a-Ge–O (33.3 at.% Ge and 66.7 at.% O), F dopant on an O site (F<sub>O</sub>); HSE06 hybrid DFT (remark: this method failed its lab check; a learned potential made the glass); σ of ε(+1/0) − E<sub>VBM</sub> over sites: 0.49 eV; σ of ε(0/-1) − E<sub>VBM</sub> over sites: 0.32 eV; σ of ε(+1/-1) − E<sub>VBM</sub> over sites: 0.28 eV
amorphous Fe<sub>0.79</sub>B<sub>0.13</sub>P<sub>0.08</sub> alloy; r2SCAN meta-GGA (remark: a learned potential made the glass); harmonic specific heat at 100 K: 0.240 J g⁻¹ K⁻¹; harmonic specific heat at 150 K: 0.338 J g⁻¹ K⁻¹; harmonic specific heat at 200 K: 0.396 J g⁻¹ K⁻¹; harmonic specific heat at 250 K: 0.431 J g⁻¹ K⁻¹; harmonic specific heat at 300 K: 0.453 J g⁻¹ K⁻¹; harmonic specific heat at 400 K: 0.478 J g⁻¹ K⁻¹
a-Ge<sub>0.24</sub>Sb<sub>0.43</sub>Te<sub>0.07</sub>Se<sub>0.26</sub>; r2SCAN+rVV10 (remark: a learned potential made the glass); harmonic specific heat at 100 K: 0.191 J g⁻¹ K⁻¹; harmonic specific heat at 150 K: 0.220 J g⁻¹ K⁻¹; harmonic specific heat at 200 K: 0.232 J g⁻¹ K⁻¹; harmonic specific heat at 250 K: 0.239 J g⁻¹ K⁻¹; harmonic specific heat at 300 K: 0.242 J g⁻¹ K⁻¹; harmonic specific heat at 400 K: 0.246 J g⁻¹ K⁻¹
a-Al–N (50 at.% Al and 50 at.% N), H dopant on a N site (H<sub>N</sub>), arithmetic mean over sites; HSE06 hybrid DFT (remark: this method missed its lab check in oxides; a learned potential made the glass; only 1 of 6 sites gave a value); ε<sub>vert</sub>(+2→+1) − E<sub>VBM</sub>: 3.08 eV; vertical charge transition level below the CBM, charge +2 to +1: 0.52 eV; ε<sub>vert</sub>(-1→0) − E<sub>VBM</sub>: 2.86 eV; vertical charge transition level below the CBM, charge -1 to 0: 0.75 eV